## LiFe2F6 (P42nm), at 300 K
r2SCAN+U results
median free path (heat carriers): 12 nm
median speed (heat carriers): 2.7 km/s
median lifetime (heat carriers): 3.8 ps